DFT results

caesium auride (space group Pm-3m) / PBE+D3(BJ) / hole effective mass (harmonic mean over directions) 0.171 mₑ
KMgH3 (space group Pm-3m), -2.25% uniaxial strain along [111] / DFT-PBE / hole effective mass (harmonic mean over directions) 0.700 mₑ